Computed values

| Formula | Symmetry | System | Method | Remark | Result |
|---|---|---|---|---|---|
| Ti2Si | P-62m | - | HSE06 | - | density of states within about 0.4 eV of the Fermi level 0.422 states/eV per atom |
| InCuHfS3 | P21/m | - | PBEsol | - | computed band gap 0.35 eV |
| CaPbO3 | Pnma | (001) surface, 5.7 Å film | HSE06 | - | mean distance to the nearest neighbour 2.120 Å; distance between the film's outermost nuclei 4.559 Å; shortest distance between two atoms 2.021 Å |
| Nb2Ru | P-3m1 | neutral Nb vacancy (next to 2 Nb and 6 Ru), 54-atom cell | PBEsol | - | density of states within about 0.4 eV of the Fermi level 0.622 states/eV per atom |
| CaSnF6 | Fm-3m | (001) surface, 12.7 Å film | HSE06 | - | computed smallest direct gap 7.366 eV |
| RuMnYC$_2$ | I-4m2 | iron replacing ruthenium ($\mathrm{Fe_{Ru}}$), site fraction 1/5 | SOGGA | doubtful: it includes the strain energy of another functional's geometry | substitution energy -1.03 eV |
| Co$_7$Ti$_5$ | P-3m1 | (10-10) face, thickness t = 4.1 Å | r2SCAN | doubtful | work function 4.08 eV |
| Rh2ZnB | P21/m | - | HSE06 | - | density of states within about 0.4 eV of the Fermi level 0.246 states/eV per atom |
| ordered InP$_{0.4}$Sb$_{0.6}$ | Cm | neutral phosphorus monovacancy ($\mathrm{V_{P}}$) (site 1 of 2), 40 atoms per supercell | r2SCAN | - | mean outward shift of the defect site's first shell of neighbours -0.304 Å; largest shift of a host atom 1.138 Å |
| Cu2ZnSnSe4 | I-42m | Co substituting for Cu, 1 in 8 | BEEF-vdW | doubtful: the moment doesn't fit the electron count, so bands are partly filled on this k-mesh | net spin moment of the cell 2.446 μB; largest spin moment on one atom 2.063 μB |
| CdCaBaSb$_2$ | Cmc2$_1$ | (100) face, thickness t = 9.4 Å | PBEsol | - | surface energy 0.72 J/m² |
| Co$_2$Ge$_3$O$_8$ | C2/m | aluminum replacing germanium ($\mathrm{Al_{Ge}}$) (site 2 of 2), site fraction 1/6 | r²SCAN+rVV10 | doubtful: the run may have ended in a false, metastable or unconverged electronic or spin state | largest spin moment on one atom 2.699 μB |
| Fe3PtNi4 | I4/mmm | Ga substituting for Pt, 1 in 4 | r²SCAN-L | doubtful: it includes the strain energy of another functional's geometry | substitution energy -0.04 eV |
| Ga$_3$PAsSb | P3m1 | neutral phosphorus-on-gallium antisite defect ($\mathrm{P_{Ga}}$) (next to 3 As and 1 P), pure-element reservoirs, 36-atom supercell | N12 | doubtful: it includes the strain energy of another functional's geometry | formation energy 2.42 eV |
| Ta3Pt | Pm-3n | Cu substituting for Pt, 1 in 8 | PBEsol | - | substitution energy 1.90 eV |
| GaTi$_6$C | R-3 | - | r2SCAN | - | density of states within about 0.4 eV of the Fermi level 0.913 states/eV per atom |
| GeSiC$_3$ | Cm | neutral germanium-on-silicon antisite defect ($\mathrm{Ge_{Si}}$), pure-element reservoirs, 50-atom supercell | LDA | doubtful: it includes the strain energy of another functional's geometry | formation energy 1.23 eV |
| Ti3RuZn2 | P4/mmm | (110) surface, 10.9 Å film | PBEsol | - | computed band gap 0.00 eV |
| Pd3Se2 | R32 | neutral Pd-on-Se antisite, 45-atom cell | PBEsol | - | density of states within about 0.4 eV of the Fermi level 0.493 states/eV per atom |
| ordered Mg$_{0.5}$Cd$_{0.25}$Zn$_{0.25}$O | Pm | silver replacing cadmium ($\mathrm{Ag_{Cd}}$) (site 1 of 2), site fraction 1/4 | r2SCAN | - | substitution energy 3.03 eV |
| RbH$_2$SeI | Pmma | - | HSE06 | - | computed widest gap near the Fermi level 4.528 eV; computed gap between filled and empty levels 4.528 eV |
| Pb2GeTe2Se | C2/c | - | PBEsol | - | density 7.829 g/cm³; mean distance to the nearest neighbour 2.955 Å; lattice constant a 7.476 Å; lattice constant b 13.18 Å; lattice constant c 7.513 Å; β of the conventional cell 109.7 ° |
| Co2Cu3Al2 | R3m | - | PBEsol | without LO-TO splitting | highest zone-center phonon 337 cm⁻¹ |
| LiZrRhPb | F-43m | (110) surface, 6.9 Å film | PBEsol | - | work function 3.39 eV |